Calculated properties

We ran SevenNet-0 (machine-learned potential) on RuRhAl2 (space group P4/mmm, tetragonal) and found that its volume is 13.6 Å³/atom.
We ran DFT-LDA on the (11-20) surface of Cd2PI (space group R3m) (4.3 Å film) and found that its electron affinity is 3.57 eV.
We ran r²SCAN on CsRbPdBr5Cl (space group Imm2, orthorhombic) and found that its mean Br NN distance is 2.490 Å.
We ran GGA-PBEsol on TaNb3C4 (space group Pm-3m, cubic) and found that its a is 4.445 Å.
We ran DFT-LDA on Zr3CN2 (10-10) (space group P-3m1, trigonal) (8.5 Å film) and found that its N(E) within ~0.2 eV of E_F is 0.336 states/eV per atom.
We ran GGA-PBEsol on Ce2Cu3Zn (010) (space group Cm, monoclinic) (8.8 Å film) and found that its mean nearest-neighbour distance is 2.593 Å, its height difference between the highest and lowest nuclei in the film is 7.257 Å and its minimum distance between any two atoms is 2.454 Å.
When a sheet of Janus PtSSe (space group P3m1, trigonal) (1 layer) is calculated with DFT-LDA (remark: doubtful: it includes the strain energy of another functional's geometry), the ΔH_f is -0.37 eV/atom.
We ran MACE-MPA-0 (machine-learned potential) on Ni2AuAlSb2 (space group R3m, rhombohedral) and found that its ΔH_f is -0.24 eV/atom.
When C40 TaSi2 (space group P6_222, hexagonal) is calculated with GGA-PBEsol, the N(E) within ~0.2 eV of E_F is 0.339 states/eV per atom.
We ran Vashishta (force field) on the (010) surface of SiO2 (space group Cc) (4.3 Å film) and found that its surface formation energy is 0.31 J/m^2. As measured, SiO2 (phase not stated) has a mean surface energy of 0.287 J/m².
We ran PBE+D3(BJ) on a sheet of W2MoS3Se3 (space group Cm, monoclinic) (1 layer) and found that its electron effective mass m* is 0.48 mₑ.
We ran GGA-PBEsol on InAlO3 (space group Cc, monoclinic) and found that its electron effective mass m* is 0.38 mₑ.
When GeCSi6 (space group Cm, monoclinic) is calculated with GFN1-xTB (tight binding), the volume is 19.2 Å³/atom.
We ran GGA-PBE on a neutral Ti vacancy (V_{Ti}) in TiN (space group I4/mmm, tetragonal) (under +3.6% of biaxial strain in the (001) plane, 32-atom cell) and found that its N(E) within ~0.4 eV of E_F is 0.453 states/eV per atom.
We ran GGA-PBEsol on Pt2GeSi (100) (space group Pmma, orthorhombic) (9.8 Å film) and found that its surface formation energy is 0.78 J/m^2.
When a neutral vanadium vacancy (Vac_{V}) in TaVC2 (space group P4/mmm, tetragonal) (32-atom cell, from the pure elements) is calculated with PET-OMat-S (machine-learned potential), the formation energy is 3.40 eV.